r2SCAN meta-GGA run on GeIrNi [Pnma, no. 62], 193Ir Mössbauer spectrum finished: Ir quadrupole splitting = 1.26 mm/s, EFG Vzz (Ir) = 8.15 ×10²¹ V/m², asymmetry parameter of the electric field gradient at Ir = 0.16
r2SCAN meta-GGA run on AuCu2Ga [P4/mmm, no. 123], 197Au Mössbauer spectrum finished: Au quadrupole splitting = -0.94 mm/s, EFG Vzz (Au) = -8.86 ×10²¹ V/m², asymmetry parameter of the electric field gradient at Au = 0.00
r2SCAN meta-GGA run on CaMg2Au2Zn2 [R-3m], 197Au Mössbauer spectrum finished: Au quadrupole splitting = 2.25 mm/s, EFG Vzz (Au) = 21.2 ×10²¹ V/m², asymmetry parameter of the electric field gradient at Au = 0.00
r2SCAN meta-GGA run on Al4IrLa2Pt3 [P-4m2, no. 115], 193Ir Mössbauer spectrum finished: Ir quadrupole splitting = 1.22 mm/s, EFG Vzz (Ir) = 7.92 ×10²¹ V/m², asymmetry parameter of the electric field gradient at Ir = 0.00
r2SCAN meta-GGA run on IrPd2Pt3 [C2/m, no. 12], 193Ir Mössbauer spectrum finished: Ir quadrupole splitting = -0.45 mm/s, EFG Vzz (Ir) = -2.91 ×10²¹ V/m², asymmetry parameter of the electric field gradient at Ir = 0.04
r2SCAN meta-GGA run on Ca3IrSr [C2/m, no. 12], 193Ir Mössbauer spectrum finished: Ir quadrupole splitting = -1.63 mm/s, EFG Vzz (Ir) = -10.6 ×10²¹ V/m², asymmetry parameter of the electric field gradient at Ir = 0.08
r2SCAN+rVV10 run on Au2Cs4HI [Cmcm, no. 63], 197Au Mössbauer spectrum finished: Au quadrupole splitting = 0.37 mm/s, EFG Vzz (Au) = 3.44 ×10²¹ V/m², asymmetry parameter of the electric field gradient at Au = 0.38
r2SCAN meta-GGA run on AuLa2Rh3Sb4 [P-4m2, no. 115], 197Au Mössbauer spectrum finished: Au quadrupole splitting = -0.81 mm/s, EFG Vzz (Au) = -7.64 ×10²¹ V/m², asymmetry parameter of the electric field gradient at Au = 0.00